{"compound": "YHfRh", "space_group": "C2/m", "method": "r2SCAN", "net magnetization [μB per atom]": 0.12}
{"compound": "monoclinic LaCa2LiTe4", "space_group": "P2/m", "method": "HSE06", "calculated band gap [eV]": 1.47}
{"compound": "Sr2WO5", "space_group": "C2/c", "method": "r2SCAN shifted to the HSE06 gap", "threshold energy for direct absorption of 1 per micrometer [eV]": 4.54, "calculated optical absorption onset relative to Eg [eV]": 0.68, "threshold energy for direct absorption of 10 per micrometer [eV]": 4.87, "direct optical absorption coefficient α at λ = 589 nm [per μm]": 0.00, "ideal solar conversion efficiency of a 0.5 micron thick PV cell without phonon-assisted absorption [%]": 0.0}
{"compound": "monoclinic NiZnF4", "space_group": "C2/c", "method": "r2SCAN+U", "energy offset ΔE to the next same-spin valence band [eV]": 0.00}
{"compound": "rhombohedral Fe9YLa2", "space_group": "R-3m", "method": "r2SCAN", "maximum ρλ over the transport axes [×10⁻¹⁶ Ω m²]": 19.9, "charge-current spin polarization Pj [%]": 29}
{"compound": "LaYPd6", "space_group": "P4/mmm", "method": "r2SCAN", "4d-projected electron count per Pd site in the occupied bands": 9.3, "centre of gravity of the occupied Pd 4d states with respect to the Fermi energy [eV]": -2.63}
{"compound": "orthorhombic CdTl2Br4", "space_group": "Pbam", "method": "r2SCAN+rVV10", "mean Bader charge on thallium atoms [e]": 0.68, "mean Bader charge on cadmium atoms [e]": 1.09, "mean Bader charge on bromine atoms [e]": -0.61}
{"compound": "tetragonal Au2MgSrSi", "space_group": "I-4m2", "method": "r2SCAN", "unsigned quadrupole coupling constant (QCC) of Mg [MHz]": 4.03, "highest zero-field quadrupole resonance frequency of the Mg nuclei [MHz]": 1.21}
{"compound": "rhombohedral MnCdNa2Cl6", "space_group": "R3", "method": "r2SCAN+U", "shortest Mn–Cl distance [Å]": 2.52, "shortest Cd–Cl distance [Å]": 2.60, "shortest Na–Cl distance [Å]": 2.73}
{"compound": "monoclinic Zr2HfC3", "space_group": "C2/m", "method": "r2SCAN", "heat of formation [eV atom⁻¹]": -1.03}
{"compound": "trigonal Sc3I7Br", "space_group": "P3m1", "method": "r2SCAN+rVV10", "N(EF) including spin-orbit coupling [per eV per atom]": 0.38}
{"compound": "Gd3InO6", "space_group": "R-3", "method": "r2SCAN", "energy offset ΔE to the next same-spin valence band [eV]": 0.00}